crystal, space group, case, method, remark, mean atomic volume [Å³ per atom]
MgHg₄S₄Se, R3m, -, r2SCAN, -, 26.1
MgVO₂, C2/m, uniaxially strained by -1% along [100], HSE06, -, 9.5
Pb₂Ge₂SeSTe₂, Pm, -, r2SCAN, "doubtful: the cells may differ in a second way, such as a distortion that only some of them made, so their differences needn't come from the stated change", 29.0
SnHg₄Se₅, I-4, -, r2SCAN, -, 31.1
LiB, P6₃/mmc, -, HSE06, -, 10.7
LiBa4AgC2O10, I-42m, -, PBEsol, -, 14.1
Cu₂Si, P-62m, -, LDA, -, 11.7
Hg₂ZnSeTe₂, Imm2, -, CAM-B3LYP, -, 31.1